First-principles data

Within optB88-vdW//rev-vdW-DF2, the surface reaction Ru(acac)2(CO)$_{2}$* -> Ru(acac)(CO)$_{2}$* + acac* on the (10$\bar{1}$5) surface of Ru precovered with 10.6 B per nm² (1.69 nm² cell, acac: acetylacetonate) (remark: the same calculation in rev-vdW-DF2 missed its lab check on clean surfaces' barriers; the barrier may be too high, as the path starts above the reactants' lowest state; the surface itself rearranges; the search may have missed a lower arrangement of the layer; DFT didn't follow the whole path) is found to have an energy of the transition state relative to the gas-phase reactant of -2.15 eV.